With r²SCAN+rVV10, we obtain for a free-standing (001) slab of tetragonal (P42/nmc) ZrO2 with 6 cation layers (indices based on a 3.6 × 3.6 × 5.2 Å unit cell, -3% in-plane biaxial strain, no adsorbates) (remark: not checked against measurements) an average bond distance in metal layer 1 counting inward from the surface (mean of top and bottom) of 2.032 Å, an average bond distance in metal layer 2 counting inward from the surface (mean of top and bottom) of 2.092 Å and an average bond distance in metal layer 3 counting inward from the surface (mean of top and bottom) of 2.110 Å.
Calculations on a vacuum-separated HfO2 (001) slab containing 3 cation layers and constructed from the monoclinic structure (space group P21/c) (clean slab) with r²SCAN+rVV10 (remark: not checked against measurements; it may have no barrier to the lower form; only metastable) yield an average bond distance in metal layer 1 counting from the face with the higher vacuum energy of 2.055 Å, an average bond distance in metal layer 2 counting from the face with the higher vacuum energy of 2.115 Å and an average bond distance in metal layer 3 counting from the face with the higher vacuum energy of 2.051 Å.